DFT results

When Mo at the Si position (MoSi) in monoclinic BaSiP2O8 (space group C2/m, no. 12) (1/4 substitution) is calculated with DFT-PBEsol, the net spin moment of the cell is 2 μB and the largest spin moment on one atom is 1.141 μB.